Computed values

- GdMg2 (Fd-3m): r2SCAN abs(CQ) for Mg 2.68 MHz, frequency of the uppermost Mg NQR line 0.739 MHz